Simulation summary

- pristine AlN(101̄0), recoil ejection of Al from the surface, kick 50° from the outward normal at a random open azimuth to the Al atom, which has 3 Al-N bonds to the surface and lies 0.21 Å below the highest atom, 0.93 nm² cell at 0 K, one trajectory after a recoil of 22.91 eV: r²SCAN molecular dynamics E_⊥(Al) at t = 58.77 fs 1.63 eV, E_⊥(Al) at t = 75.92 fs 0.99 eV, E_⊥(Al) at t = 96.04 fs 0.77 eV